{"compound": "OH-terminated amorphous InGaZnO4 (6.9 OH nm⁻²)", "system": "surface Ga atom (bonded to 4 O, and to N of the adsorbate; 0.7 Å below the adsorbate-free surface's top heavy atom) beside intact adsorbed HfCp(NMe2)3, coverage 0.86 per nm²", "method": "r2SCAN on r2SCAN+rVV10 geometries", "remark": "one small patch, and a learned potential made the glass; the surface is metastable, as it has a lower form", "net Bader charge of the gallium atom in the ground state [e]": 1.89, "Bader charge on Ga in the core-hole state, including the charge of the hole [e]": 2.26}
{"compound": "wurtzite GaN", "space_group": "P63mc", "system": "B on Ga's site next to a vacancy of N, charge +3", "method": "DFT-r2SCAN", "mean Bader charge on 2 Ga atoms at 3.6 Å from the defect centre [e]": 1.62, "mean Bader charge on 2 Ga atoms at 3.8 Å from the defect centre [e]": 1.61}